{"compound": "BaGa₂Br₆", "space_group": "R3", "method": "r2SCAN+rVV10", "mean Bader charge (Ba) [e]": 1.58, "mean Bader charge (Ga) [e]": 0.95, "mean Bader charge (Br) [e]": -0.58}
{"compound": "Ba2Ag4SnSb3", "space_group": "P-4m2", "method": "r2SCAN+rVV10", "states at the Fermi level per eV per atom of its element (Ba 5d)": 0.24, "states at the Fermi level per eV per atom of its element (Ag 4d)": 0.085, "states at the Fermi level per eV per atom of its element (Sn 5s)": 0.037, "states at the Fermi level per eV per atom of its element (Sn 5p)": 0.55, "states at the Fermi level per eV per atom of its element (Sb 5s)": 0.021, "states at the Fermi level per eV per atom of its element (Sb 5p)": 0.48}
{"compound": "MgScSe2", "space_group": "R-3m", "method": "r²SCAN", "absorption of a small sphere in water (400 to 700 nm) [μm²/μm³]": 5.7, "absorption of a small sphere in water (700 to 1350 nm) [μm²/μm³]": 19}
{"compound": "AuP2O6", "space_group": "C2/c", "method": "HSE", "calculated least direct gap [eV]": 2.73, "calculated band gap with spin-orbit coupling [eV]": 2.55}
{"compound": "Mg5Pt2AgIn2", "space_group": "P4/mbm", "method": "r²SCAN", "width of hyperbolic range [eV]": 0.00, "mean interband ε2 from 800 to 2500 nm": 70}
{"compound": "Ca₂Ni₂Ge", "space_group": "Fdd2", "method": "r²SCAN", "field gradient Vzz (Ca) [×10²¹ V/m²]": 3.11, "field gradient's asymmetry (Ca)": 0.92, "quadrupole coupling size (Ca) [MHz]": 3.06, "highest NQR line (Ca) [MHz]": 0.597, "field gradient Vzz (Ni) [×10²¹ V/m²]": 3.42, "field gradient's asymmetry (Ni)": 0.64}
{"compound": "Ta₃Mn₂Ru", "space_group": "P4/mmm", "method": "r²SCAN", "shear modulus [GPa]": 122, "Young's modulus [GPa]": 318, "Poisson ratio": 0.30, "density [g/cm³]": 14.3, "hydrostatic bulk modulus [GPa]": 263, "universal anisotropy index": 0.26}
{"compound": "RbVP₂S₇", "space_group": "C2", "method": "HSE", "calculated least direct gap [eV]": 2.45}
{"compound": "Zr₂Rh₃Sn₂", "space_group": "R3m", "method": "r²SCAN", "mean Bader basin volume (Zr) [Å³]": 14.0, "mean Bader basin volume (Rh) [Å³]": 20.3, "mean Bader basin volume (Sn) [Å³]": 20.9}
{"compound": "CaIr2In5", "space_group": "Immm", "system": "193Ir Mössbauer spectrum", "method": "r²SCAN", "isomer shift against Ir metal (Ir) [mm/s]": -0.16}
{"compound": "SrYCuS₃", "space_group": "Pnma", "method": "r²SCAN", "electrons per atom (filled shells, Y 4d)": 1.9, "electrons per atom (filled shells, Cu 3d)": 9.7, "band centre from the valence band top (filled shells, Cu 3d) [eV]": -1.84, "electrons per atom (filled shells, S 3p)": 5.0, "band centre from the valence band top (filled shells, S 3p) [eV]": -2.92}
{"compound": "Sr₄P₂O", "space_group": "P2₁/m", "method": "r2SCAN+rVV10", "calculated least direct gap [eV]": 0.75}